{"formula": "otherwise clean GaP(110) surface", "case": "reaction H2(g) + Cl* → H* + HCl(g) (exchange with a surface group; the molecule's H atom bonds to the surface group's Cl atom, and the rest of the molecule stays on the surface) at a surface Ga atom, a neighbouring P bears H, 1.25 nm² cell", "xc": "r2SCAN+rVV10", "remark": "the saddle covers only part of the step", "TS bond length of the new H-Cl bond [Å]": 3.55, "H-H distance at the transition state (a bond that the reaction breaks) [Å]": 0.75, "saddle-point distance R(Ga···Cl) of the bond broken in the reaction [Å]": 2.62}